compound	case	method	remark	result
CF2C(O)CCO* dissociation to CFC(O)CCO* + F* at the (111) surface of copper	-	RPBE//rev-vdW-DF2	not checked against measurements	reaction energy (each species adsorbed separately) -0.02 eV
m-ZrO2(-111) hydroxylated with 4.5 bridging OH nm⁻²	reaction O-H* + MoO2Cl2 → O-MoO2Cl* + HCl, 1.33 nm² surface unit cell	ωB97M-V//r2SCAN+rVV10	not checked against measurements	reaction energy (from the separated reactants to the adsorbed products) -2.52 eV; reaction energy (from the separated reactants to the separated products) -1.94 eV; desorption energy of the gaseous product 0.59 eV
CH2CCH2* dissociation to CH2CCH* + H* at the (0001) surface of ruthenium	-	optB88-vdW//rev-vdW-DF2	not checked against measurements	reaction energy (each species adsorbed separately) -0.38 eV
(2×1) Si0.5Ge0.5(100) with one chlorine atom chemisorbed on each atom of the surface dimers	etch step (*Si)GeCl3 → *SiCl + GeCl2(g) (GeCl2 leaving; once the site has reacted with 2 HCl), at the Ge initially coordinated to three Cl (2.15, 2.16, 2.16 Å) and one Si (2.45 Å), cleavage of its 2.16 and 2.45 Å bonds, 1.22 nm² surface cell	HSE06-D3(BJ)//r2SCAN+rVV10 with a ωB97M-V cluster correction	not checked against measurements; includes the strain of a crowded layer; may include the relief of strain in an etched pit; one random arrangement of the alloy	reaction energy (to the adsorbed products, before desorption) -0.31 eV
CH3C(CH)OH(ads) → CH3C(CH)O(ads) + H(ads) on Al-terminated RuAl(100)	-	RPBE//rev-vdW-DF2	not checked against measurements	reaction energy (each species adsorbed separately) -0.98 eV
silicon (100)-(2×1) with a single fluorine on each dimer atom	etch step (*Si)SiF3 + F(g) → *Si• + SiF4(g) (F• breaking the last Si-Si back bond; once the site has reacted with 2 F2; Ge in place of one of the site's Si neighbours), surface unit cell of 1.18 nm²	HSE06-D3(BJ)//r2SCAN+rVV10	not checked against measurements; its electronic state is in doubt	reaction energy (from the separated reactants to the adsorbed products, before desorption) -4.55 eV; desorption energy of the gaseous product 0.43 eV
amorphous Si3N4 with 4.3 NH2 and 4.3 NH per 100 Å² of surface	reaction [C3H4F3S]* + MoO2Cl2 → Cl* + [C3H4F3S]MoO2Cl at a full inhibitor layer of CF3C2H4SH (bound by CF3C2H4SH + NH2* → C3H4SF3* + NH3; 3.4 per nm²), less one molecule per cell,, 1.16 nm² surface unit cell	HSE06-D3(BJ)//r2SCAN+rVV10	not checked against measurements; its edge-sharing tetrahedra may be unusually reactive; one patch of a glass that a learned potential made; the reference layer relaxed to a lower form; the slab has a lower form	reaction energy (from the separated reactants to the separated products) 0.40 eV
a-SiO2 slab with 4.1 surface OH per nm²	reaction O-H* + HfCl4 → O-HfCl3* + HCl at a full inhibitor layer of butyl(dimethylamino)dimethylsilane (bound by SiMe2(nBu)(NMe2) + H* → SiC6H15* + C2H7N; 2.1 per nm²), 1.45 nm² surface unit cell	HSE06-D3(BJ)//r2SCAN+rVV10	not checked against measurements; one patch of a glass that a learned potential made; the slab has a lower form	reaction energy (from the separated reactants to the adsorbed products) -0.19 eV
CHCCH* dissociation to CHCC* + H* at the (111) surface of molybdenum	-	r2SCAN+rVV10//rev-vdW-DF2	not checked against measurements	reaction energy (each species adsorbed separately) -0.38 eV
a-Al2O3 slab with 7.2 surface OH per nm²	reaction O-H* + MoO2Cl2 → O-MoO2Cl* + HCl at a full inhibitor layer of ethanethiol (bound by EtSH + OH* → C2H5S* + H2O; 4.5 per nm²), 1.11 nm² surface unit cell	HSE06-D3(BJ)//r2SCAN+rVV10	not checked against measurements; one patch of a glass that a learned potential made; the slab has a lower form	reaction energy (from the separated reactants to the adsorbed products) -0.49 eV
elementary step CH3C* → CH3* + C* on the Si-terminated (111) surface of C54-TiSi2	-	rev-vdW-DF2	not checked against measurements; the surface itself rearranges	reaction energy (each species adsorbed separately) -0.07 eV
bare monoclinic HfO2(001)	etch step *OH + *OH → *O + H2O(g) (H2O forming from OH and a neighbouring OH; once the site has reacted with 2 HBr), 1.06 nm² cell	ωB97M-V//r2SCAN+rVV10	not checked against measurements; the initial surface may have a lower form; the surface is metastable, as it has a lower form	reaction energy (to the separated products) 1.93 eV
reaction Ti(CH3CH(CH3)O)2N* → Ti(CH3CH(CH3)O)2* + N* on N/Ti-terminated TiN(100)	-	RPBE//rev-vdW-DF2	this method puts whole depositions too far uphill	reaction energy (each species adsorbed separately) 2.67 eV
clean (10-10) facet of GaN	etch step (*N)2(*NH)GaCl → the surface without it + GaCl(g) (GaCl leaving; once the site has reacted with 1 HCl), 0.99 nm² supercell	rev-vdW-DF2//r2SCAN+rVV10	not checked against measurements	reaction energy (to the separated products) 5.93 eV; desorption energy of the gaseous product 2.74 eV
the reaction CNH2* → NH2* + C* on W(110)	-	rev-vdW-DF2	not checked against measurements	reaction energy (each species adsorbed separately) -0.84 eV
the reaction CH2CCH2* → CH2CCH* + H* on Si-terminated NiSi2(111)	-	r2SCAN+rVV10//rev-vdW-DF2	not checked against measurements	reaction energy (each species adsorbed separately) 0.66 eV
the reaction AlH2* → AlH* + H* on Rh(111)	-	r2SCAN+rVV10//rev-vdW-DF2	this method puts whole depositions too far uphill; a bond is so stretched that an adsorbate may be little more than its pieces; the slab's lower magnetic state isn't used	reaction energy (each species adsorbed separately) -0.03 eV
amorphous Zr2Al2O7	reaction Al-O + H2O → Al-OH + H-O of one molecule with one Al-O bond, at one 1.75 Å bond picked for a low transition state, with the attacked Al bonded to 4 O, and the leaving O to 2 Al and 1 Zr at angles of 108° and 112° to the bond	r2SCAN+rVV10	this method missed its lab check on reaction energies; a learned potential made the glass; other bonds change too; the search is unsure in glasses with a metal; the molecule falls apart with no barrier; the attacked bond doesn't fully break	reaction energy (from the free gas and the empty glass, negative if favourable) -0.49 eV
a-Al2SiO5	reaction Al-O + HF → Al-F + H-O of one molecule with one Al-O bond, one 1.7 Å bond screened for low saddle-point and product energies, nearest neighbours 4 O for the attacked Al and 2 Al for the leaving O, whose bond angle is 126°	r2SCAN on r2SCAN+rVV10 geometries	the same calculation in r2SCAN+rVV10 missed its lab check on reaction energies; a learned potential made the glass; other bonds change too; the search is unsure in glasses with a metal; the molecule falls apart with no barrier; the attacked bond doesn't fully break	reaction energy (from the free gas and the empty glass, negative if favourable) -1.98 eV
AlBrCl(ads) → AlCl(ads) + Br(ads) on Al-terminated Al3Ta(110)	-	optB88-vdW//rev-vdW-DF2	this method puts whole depositions too far uphill	reaction energy (each species adsorbed separately) 0.44 eV
CHC(O)CHCO* → OCCHCO* + CH* on Co(0001)	-	rev-vdW-DF2	not checked against measurements	reaction energy (each species adsorbed separately) -0.31 eV
AlHF2* → AlF2* + H* on Al/Co-terminated CoAl(110)	-	r2SCAN+rVV10//rev-vdW-DF2	this method puts whole depositions too far uphill; the slab's lower magnetic state isn't used	reaction energy (each species adsorbed separately) 0.02 eV
amorphous MoO3 with 4.1 OH per nm² (a model of molybdenum's native oxide)	reaction O-H* + HfCl4 → O-HfCl3* + HCl at a full inhibitor layer of acetic acid (bound by AcOH + OH* → C2H3O2* + H2O; 4.1 per nm²), less one molecule per cell,, 1.46 nm² cell	optB88-vdW//r2SCAN+rVV10	not checked against measurements; a structure isn't fully relaxed; one patch of a glass that a learned potential made; the reference layer relaxed to a lower form	reaction energy (from the separated reactants to the separated products) -0.78 eV
Al(CH3)Br* → Al(CH3)* + Br* on Al/Sc-terminated Al3Sc(111)	-	RPBE//rev-vdW-DF2	this method puts whole depositions too far uphill	reaction energy (each species adsorbed separately) -0.01 eV
θ-TaN(0001), with a full layer of NH in the places of the next N	reaction N-H* + HfCl4 → N-HfCl3* + HCl, 0.89 nm² surface unit cell	r2SCAN+rVV10	not checked against measurements; its electronic state is in doubt	reaction energy (from the separated reactants to the adsorbed products) -1.60 eV; reaction energy (from the separated reactants to the separated products) -1.14 eV; desorption energy of the gaseous product 0.46 eV
CH2(ads) → CH(ads) + H(ads) on Si-terminated NbSi2(10-12)	-	RPBE//rev-vdW-DF2	not checked against measurements	reaction energy (each species adsorbed separately) -0.10 eV
reaction CH3C(CH2)C(CH3)CH3* → dmbd* + H* on Ru/Si-terminated CsCl-type RuSi(110)	dmbd: 2,3-dimethylbutadiene	rev-vdW-DF2	not checked against measurements	reaction energy (each species adsorbed separately) -0.04 eV
otherwise H-terminated 4H-SiC(0001)	reaction SiH2(g) → SiH2* (addition to dangling bonds; one Si atom bonds to the bare site) at a bare Si atom, H* on an Si next to the site, 0.98 nm² cell	RPBE//r2SCAN+rVV10	not checked against measurements; a structure isn't fully relaxed	reaction energy (from the separated reactants to the product) -2.09 eV
CH3CNHCH2* → CH3CNCH2* + H* on Ni/Si-terminated NiSi(111)	-	RPBE//rev-vdW-DF2	not checked against measurements	reaction energy (each species adsorbed separately) -0.17 eV
reaction SiCH3* → CH3* + Si* on Si-terminated tetragonal MoSi2(112)	-	RPBE//rev-vdW-DF2	not checked against measurements; the surface itself rearranges	reaction energy (each species adsorbed separately) -0.43 eV
CH2CHCCH2* + O* -> CH2CHCCH* + OH* on Ir (211)	-	optB88-vdW//rev-vdW-DF2	not checked against measurements	reaction energy (each species adsorbed separately) -0.06 eV